## bare 4H-SiC(11-20), surface Si atom (bonded to 3 C, and to O of the adsorbate; 0.1 Å below the adsorbate-free surface's top heavy atom; one of 3 alike) beside adsorbed atomic O, coverage 0.93 per nm²
r2SCAN+rVV10 results
remark: a bond of the surface opens
shortest Si-C bond distance: 1.86 angstrom
length of the longest silicon–carbon bond: 1.91 angstrom
substrate–adsorbate bond distance d(Si–O): 1.82 angstrom

## bare a-HfO2, Si atom (in C3H9Si; bonded to 3 C, and to O of the surface) of reacted SiMe3Cl (split into C3H9Si (on O) and Cl (on Hf)), areal coverage of 0.84 per square nanometer
r2SCAN+rVV10 results
remark: one small patch, and a learned potential made the glass; other products may be lower
shortest Si-C bond distance: 1.85 angstrom
length of the longest silicon–carbon bond: 1.90 angstrom
distance from adsorbate Si to the bonded surface O atom: 1.68 angstrom
height above the topmost non-hydrogen atom of the adsorbate-free surface: 1.0 angstrom

## hydroxylated wurtzite ZnO(0001), with 5.6 bridging OH per nm², Si atom (in C3H9Si; bonded to 3 C, and to O of the surface) of reacted SiHMe3 (split into C3H9Si (on O) and H (on Zn)), coverage 0.92 per nm²
r2SCAN+rVV10 results
remark: the slab has an unscreened polarization field; other products may be lower
shortest Si-C bond distance: 1.87 angstrom
length of the longest silicon–carbon bond: 1.88 angstrom
distance from adsorbate Si to the bonded surface O atom: 1.63 angstrom
height above the topmost non-hydrogen atom of the adsorbate-free surface: 2.2 angstrom